DFT results

With r²SCAN, we obtain for monoclinic KNaTi2O5 (Cm, monoclinic) a magnetic moment of 0.0 Bohr magnetons per atom.

Calculations on Ta4ReOs3 (Im-3m) with GGA-PBE yield a D_calc of 18.93 g cm⁻³, a cohesive energy of 8.47 eV atom⁻¹ and a N(EF) of 0.97 per eV per atom.